First-principles data

the aqueous cleavage of the Si-O bond of SiF-O at a corner of the cage Si4O6, whose other corners bear H (a cluster model of SiO2) by water (helped by H3PO4), 3 further explicit waters, etchant at 1 mol/L, an alternative to the lowest path found, associative path by ωB97M-V/SMD//B3LYP-D4 (remark: this method missed its lab check) → Gibbs free energy of activation ΔG‡ at 25 °C for the greatest climb from the reactants or any previously reached minimum 40.5 kJ mol⁻¹
reaction iPr-amd* → CH3CH(CH3)NCCH3* + CH3CH(CH3)N* on Al/Cu-terminated η2-CuAl(001) (axes b < c < a), iPr-amd: N,N'-diisopropylacetamidinate by harmonic transition-state theory on optB88-vdW//rev-vdW-DF2 (remark: the same calculation in rev-vdW-DF2 missed its lab check on barriers) → log10 of the forward rate constant in s⁻¹ at 200 °C 1.8, log10 of the forward rate constant in s⁻¹ at 300 °C 3.6, log10 of the forward rate constant in s⁻¹ at 400 °C 5.0, log10 of the reverse rate coefficient in s⁻¹ per surface site at 300 °C, for unit coverages of the reacting species 2.7
Nb (Im-3m), B interstitial (B(i)), B2H6 and H2 partial pressures of 1 bar each, compound formation neglected by r2SCAN+rVV10 on rescaled r2SCAN geometries (remark: the same calculation in r2SCAN missed its lab check on heats of solution; beyond the dilute limit, so only a formal value) → log10 of the boron solubility (atoms per host atom) at 100 °C 8.3, log10 of the boron solubility (atoms per host atom) at 400 °C 7.1, log10 of the boron solubility (atoms per host atom) at 800 °C 6.7
transition state in the aqueous oxidation of the Ge-H bond of GeH2(GeH3)-H (a cluster model of germanium) by H2O2 with NH3, 3 further explicit waters, etchant at 1 mol/L, its parts already together, one-step oxidation; at this point: Ge-O forms, H-O forms, Ge-H breaks, O-O breaks and H transfer by ωB97M-V/SMD//B3LYP-D4 (remark: probably too high, as this functional overestimates saddles with a long O-O bond) → Ge–H(leaving group) Wiberg bond index 0.61, intrinsic atomic orbital (IAO) charge on the Ge center 0.31 e, leaving-hydrogen IAO charge 0.06 e, Wiberg bond order (WBO) of the forming germanium–oxygen bond 0.16
the reaction HCOOH* → HCOO* + H* on Rh(111) precovered with 9.9 F per nm², 1.01 nm² cell by harmonic transition-state theory on rev-vdW-DF2 (remark: this method missed its lab check on clean surfaces' barriers; the barrier may be too high, as the path starts above the reactants' lowest state; any barrier to entering the layer is left out) → log10 of the unblocked reaction probability per gas-surface encounter at 300 °C (no blocking by the layer) -4.5
InGaZnO4, lattice O atom given an initial recoil energy, layered Ga/Zn-ordered structure (b < a < c), 1 Ga + 3 In bonded neighbours, 182-atom box, T = 0 K, kick tilted about 3° from [100], 62° off the nearest bond direction, miss distance 0.9 Å to the In atom 3.9 Å ahead, single 14.3 eV run by r2SCAN molecular dynamics (remark: may be off, as a trajectory didn't conserve energy well; may depend on the k-points and the cell's size) → potential energy increase ΔU with respect to the ideal lattice after 2.57 fs 0.43 eV, potential energy increase ΔU with respect to the ideal lattice after 4.28 fs 1.04 eV, potential energy increase ΔU with respect to the ideal lattice after 6.02 fs 1.81 eV, potential energy increase ΔU with respect to the ideal lattice after 8.69 fs 3.09 eV, potential energy increase ΔU with respect to the ideal lattice after 12.46 fs 4.97 eV, potential energy increase ΔU with respect to the ideal lattice after 18.9 fs 7.78 eV
m-ZrO2, Ti–Sc defect pair (Ti(Zr)–Sc(Zr)), charge 0, spin 1/2, about C1 symmetry, nucleus: Sc with 7 O at 2.12 to 2.34 Å, part of the defect, 2.19 Å from the atom with the most spin by PBEsol on HSE06 geometries (remark: a lower, rearranged state exists) → net unpaired spin inside the atomic Voronoi polyhedron -0.008 electrons
HfN (Fm-3m), Os migration by the vacancy mechanism, on N's site, paired with a vacancy of N by optB86b-vdW on r2SCAN geometries (remark: not checked against measurements) → Eb(solute–vacancy), with Eb > 0 for attraction 0.05 eV
gaseous i-C3F7, name: heptafluoroisopropyl radical by G0W0@ωB97X-D3(BJ)//ωB97X-D3(BJ) (remark: not checked against measurements) → binding energy of occupied level 13, counted from the highest, with levels of like energy grouped 23.2 eV, binding energy of occupied level 14, counted from the highest, with levels of like energy grouped 24.9 eV, binding energy of occupied level 15, counted from the highest, with levels of like energy grouped 26.7 eV, binding energy of occupied level 16, counted from the highest, with levels of like energy grouped 27.3 eV, binding energy of occupied level 17, counted from the highest, with levels of like energy grouped 39.0 eV, binding energy of occupied level 18, counted from the highest, with levels of like energy grouped 40.3 eV
a shorted capacitor of polar (Pca21) HfO2 (001) between Nb(110) electrodes, 8 cation planes thick, bcc Nb strained to fit the film, abrupt single-domain model, polarization counted from cubic fluorite by PBEsol on r2SCAN+rVV10 geometries (remark: the same calculation in r2SCAN+rVV10 missed its lab check; includes any change in the interface's bonding) → change in the interfacial barrier EC − EF on ferroelectric switching (P away from minus toward the electrode) -0.45 eV
zinc-blende GaAs (F-43m), Be on Ga's site next to Ga on As's site, charge -1, atom: Ga with 3 Ga at 2.38 Å, part of the defect by r²SCAN → ground-state q_Bader(Ga) 0.06 e, change in Ga Bader charge relative to the perfect crystal -0.61 e
clean Cu(100), ordered monolayer of the carboxylic acid C8H8O2 (R-COOH → RCOO* + ½ H2, R = benzyl) by rev-vdW-DF2 (remark: this kind of calculation missed its lab check) → coverage Γ of lowest E per molecule (tested at 3.94, 4.51 and 5.26) 3.94 molecules/nm²
bilayer of ZrSSe (S-Zr-Se from the bottom) on ZrSSe (Se-Zr-S from the bottom) in AcB AcB stacking, stacking listed bottom to top, anions in uppercase by optB86b-vdW (remark: not checked against measurements) → interlayer C-mode frequency (rigid-layer approximation) 17.9 cm^-1, rigid-layer LBM frequency 36.5 cm^-1
reaction Ni(dmap)2* → Ni(CH3N(CH3)CHCH(CH3)O)(dmap)* + H* on Ni/Si-terminated NiSi(111) precovered with 3.9 I per nm², 1.54 nm² cell, dmap: 1-dimethylamino-2-propoxide by optB88-vdW//rev-vdW-DF2 (remark: the same calculation in rev-vdW-DF2 missed its lab check on clean surfaces' barriers; the barrier may be far too high, as the path may not begin at the reactant's lowest pose; the layer rearranges into a higher form than its reference, and a lower one may exist) → Ea from the adsorbed reactant 2.33 eV
orthorhombic Sb2Se3 (Pnma), P on Se's site, on the 4c site with 3 Sb neighbours at a mean 2.87 Å by HSE06 (remark: not checked against measurements) → charge-state transition level (+1/-1) referenced to the VBM 0.64 eV, charge-state transition level (+1/-1) under the CBM 0.80 eV
amorphous Si2N2O, reaction Si-O + H2S → Si-SH + H-O of one molecule with one Si-O bond, at one 1.63 Å bond picked for a low transition state, with the attacked Si bonded to 3 O and 1 N, and the leaving O to 2 Si at an angle of 122° to the bond by PBE0-D3(BJ) on r2SCAN+rVV10 geometries (remark: a learned potential made the glass; the attacked bond doesn't fully break) → computed E_LUMO − E_HOMO at Γ for the TS cell 5.96 eV, computed Eg (supercell, Γ, product state) 5.83 eV